## wurtzite ZnO in P63mc, As on O's site
r2SCAN meta-GGA results
remark: the spin is unsure
number of unpaired electrons (q = +3): 0.0
number of unpaired electrons (q = +1): 2
number of unpaired electrons (q = 0): 1
number of unpaired electrons (q = -1): 0.0
As local moment for q = +1 (PAW sphere): 0.58 μB
As local moment for q = 0 (PAW sphere): 0.29 μB

## zinc-blende GaSb in F-43m, Cl on Sb's site
r2SCAN+rVV10 results
number of unpaired electrons (q = -1): 1
number of unpaired electrons (q = -2): 0.0

## YAl3N4 in Cm, Zr on Y's site, an ordered alloy
r2SCAN meta-GGA results
number of unpaired electrons (q = +1): 0.0
number of unpaired electrons (q = 0): 1

## zincblende ZnSe, Si_Se defect
r2SCAN meta-GGA results
remark: the spin is unsure
number of unpaired electrons (q = +4): 0.0
number of unpaired electrons (q = +2): 0.0
number of unpaired electrons (q = -1): 1
number of unpaired electrons (q = -2): 0.0

## monoclinic As2Se3 in P21/c, Si on Se's site, on the 4e site with 2 As neighbours at a mean 2.43 Å
r2SCAN+rVV10 results
number of unpaired electrons (q = +2): 0.0
number of unpaired electrons (q = +1): 1
number of unpaired electrons (q = 0): 0.0
number of unpaired electrons (q = -1): 1
number of unpaired electrons (q = -2): 0.0
Si local moment for q = +1 (PAW sphere): 0.01 μB

## molybdenite (MoS2) in P6_3/mmc, no. 194, Mg_i defect
r2SCAN+rVV10 results
remark: a lower state may be missing
number of unpaired electrons (q = +2): 0.0
number of unpaired electrons (q = +1): 1
number of unpaired electrons (q = 0): 0.0
Mg local moment for q = +1 (PAW sphere): 0.04 μB

## zincblende AlSb, Ta_Al defect
r2SCAN+rVV10 results
remark: the spin is unsure
number of unpaired electrons (q = +2): 0.0
number of unpaired electrons (q = +1): 1
number of unpaired electrons (q = 0): 2
number of unpaired electrons (q = -1): 3
number of unpaired electrons (q = -2): 2
Ta local moment for q = +1 (PAW sphere): 0.70 μB

## CaF2 in Fm-3m, S on F's site
r2SCAN meta-GGA results
number of unpaired electrons (q = +5): 0.0
number of unpaired electrons (q = +3): 0.0
number of unpaired electrons (q = +2): 1
number of unpaired electrons (q = +1): 0.0
number of unpaired electrons (q = 0): 1
number of unpaired electrons (q = -1): 0.0

## rutile MgF2, Ta_Mg defect
r2SCAN meta-GGA results
remark: the spin is unsure
number of unpaired electrons (q = +3): 0.0
number of unpaired electrons (q = +2): 1
number of unpaired electrons (q = +1): 2
number of unpaired electrons (q = 0): 3
Ta local moment for q = +2 (PAW sphere): 0.78 μB
Ta local moment for q = +1 (PAW sphere): 1.51 μB

## zincblende GaAs in F-43m, no. 216, B_i defect
r2SCAN meta-GGA results
remark: the spin is unsure; a lower state may be missing
number of unpaired electrons (q = +1): 0.0
number of unpaired electrons (q = 0): 1
number of unpaired electrons (q = -1): 0.0
B local moment for q = 0 (PAW sphere): 0.12 μB

## h-BN in P63/mmc, Ti on B's site
r2SCAN+rVV10 results
remark: the spin is unsure
number of unpaired electrons (q = +1): 0.0
number of unpaired electrons (q = 0): 1
number of unpaired electrons (q = -1): 2
Ti local moment for q = 0 (PAW sphere): 0.74 μB
Ti local moment for q = -1 (PAW sphere): 1.08 μB

## beta-Ga2O3 in C2/m, Mo on Ga's site, on the 4i site with 4 O neighbours at a mean 1.85 Å
r2SCAN meta-GGA results
remark: the spin is unsure
number of unpaired electrons (q = +3): 0.0
number of unpaired electrons (q = +2): 1
number of unpaired electrons (q = +1): 2
Mo local moment for q = +2 (PAW sphere): 0.82 μB
Mo local moment for q = +1 (PAW sphere): 1.64 μB